- Me2NH/Cu(111) (clean surface), adsorbed as the whole molecule, 1.14 per square nanometre: r2SCAN+rVV10 shortest bond from adsorbate N to surface Cu 2.12 Å, largest Δr(C–N) upon adsorption 0.020 Å